According to HSE06, a (112̄0)-oriented RbTlS surface [P3m1] (6.4-Å-thick slab) has a surface energy of 0.20 J m-2. At the SOGGA11 level, a neutral ruthenium vacancy (Vac_Ru) in VRuCoGa [P4mm] (supercell size: 32 atoms, reference: pure elements) (remark: doubtful: it includes the strain energy of another functional's geometry) shows a formation energy E_f of 0.74 eV. At the r2SCAN+D3(BJ)-ATM level, a neutral Al vacancy (site 3 of 5) in Al5P4Sb [Cm] (50-atom cell) shows a total magnetic moment per cell of 1 Bohr magnetons and a largest atomic spin magnetic moment of 0.148 Bohr magnetons. According to r2SCAN, neutral palladium on the tin site (Pd_Sn) in BaPd₄SnP₂ [P4/mmm] (32 atoms/cell) has a near-Fermi-level density of states (DOS, window half-width ≈ 0.4 eV) of 0.560 states/eV per atom.